{"compound": "fluorite-type CoSi₂", "space_group": "Fm3̄m", "system": "Fe substituting for Co, 1 in 8", "method": "PBEsol", "a [Å]": 5.316, "⟨d_NN⟩ (dopant site, 8-fold coordination) [Å]": 2.297, "relative change in volume per atom [%]": 0.196}
{"compound": "Zr2Pt2SeS7", "system": "sheet", "method": "r2SCAN", "average nearest-neighbor distance [Å]": 2.437, "thickness d from the bottommost to the topmost atom [Å]": 3.130, "a [Å]": 7.250, "length of lattice vector b [Å]": 12.02, "average distance from Pt to its 6 nearest neighbors [Å]": 2.447, "average distance from Zr to its 6 nearest neighbors [Å]": 2.578}
{"compound": "monoclinic BiSbSeTe₂", "space_group": "C2/m", "system": "two-dimensional (2D) nanosheet, 1 layer", "method": "LDA", "electron affinity [eV]": 4.63}
{"compound": "(110)-oriented D03 Fe₃Si surface", "system": "7.8 Å film", "method": "PBEsol", "work function φ [eV]": 4.91}